We ran r2SCAN+rVV10 on a shorted capacitor of wurtzite Al0.67Sc0.33N (0001) on Al(111) and under Ru(0001) (8 cation planes thick, ordered alloy with zigzag chains of the rarer cation, fcc Al and hcp Ru strained to fit the film, abrupt single-domain model, polarized away from the top interface) (remark: not checked against measurements) and found that its zero-field out-of-plane polarisation of the structure at the film centre, referenced to the layered hexagonal structure is 104.2 μC/cm², its electric displacement at the centre of the film is 103.4 μC/cm², its out-of-plane strain at the film center relative to bulk with the same in-plane lattice parameters is 0.0 % and its bulk-averaged out-of-plane polar cation–anion offset Δz_bulk is 0.50 Å.
We ran r2SCAN+rVV10 on a Pca2_1 Hf0.5Zr0.5O2(001) ferroelectric capacitor with ZrN(110) top and bottom electrodes in short circuit (8 cation planes thick, ordered alloy, rock-salt ZrN strained to fit the film, abrupt single-domain model, polarization counted from cubic fluorite) (remark: not checked against measurements; the electrode is strained by up to 6.4%; an electrode reconstructed) and found that its P⊥ (E = 0, mid-film structure, vs. cubic fluorite) is 51.7 μC/cm², its electric displacement at the centre of the film is 51.0 μC/cm² and its out-of-plane strain at the film center relative to bulk with the same in-plane lattice parameters is 0.2 %.
We ran r2SCAN+rVV10 on a shorted capacitor of polar (Pca21) Hf0.5Zr0.5O2 (001) between RuAl(110) electrodes (8 cation planes thick, ordered alloy, CsCl-type RuAl strained to fit the film, abrupt single-domain model, polarization counted from cubic fluorite, with 1 O added for each outermost cation at its top interface, polarized away from the top interface) (remark: not checked against measurements; an electrode reconstructed) and found that its P⊥ (E = 0, mid-film structure, vs. cubic fluorite) is 54.7 μC/cm², its electric displacement at the centre of the film is 54.8 μC/cm² and its out-of-plane strain at the film center relative to bulk with the same in-plane lattice parameters is -0.1 %.